Calculated properties

ZrC (Fm3̄m), osmium impurity atoms dissolved, element-rich limits at μ_i = μ_i(pure element) or where a vacancy formation energy reaches zero, other compounds neglected
functional: optB86b-vdW on r2SCAN geometries
remark: the same calculation in r2SCAN missed its lab check; this route is in doubt
equilibrium activation energy of diffusion by Zr vacancies, from its most stable site (Zr-rich): 10.97 eV
equilibrium activation energy of diffusion by Zr vacancies, from its most stable site (C-rich): 9.78 eV